DFT results

Calculations on a (100)-cut slab of CaAl2Se4 (slab thickness of about 7 Å, surface indexed in the ordered cell) with HSE yield a calculated smallest direct gap of 3.951 eV. With r²SCAN, we obtain for the (001) surface of MgZnS2 in Pnma (20.6 Å film) a calculated smallest direct gap of 2.807 eV. With HSE, we obtain for the (010) surface of Mg2Cd2S3Se in Cm (10.3 Å film) a calculated smallest direct gap of 3.174 eV. With HSE06@PBE, we obtain for MgHf2O5(001) surface in No. 63 (10.4 Å thick film) a calculated smallest direct gap of 5.378 eV. Calculations on Pb4CdS5 in Immm with revTPSS yield a calculated smallest direct gap of 0.814 eV. Calculations on ZnAlAsS(11-20) surface in No. 160 (7.8 Å thick film) with HISS yield a calculated smallest direct gap of 3.270 eV. Calculations on MgSn2O3 in No. 59 with rev-vdW-DF2 yield a calculated smallest direct gap of 1.522 eV. Calculations on AlBP2(100) surface in No. 31 (5.2 Å thick film) with HISS yield a calculated smallest direct gap of 1.663 eV.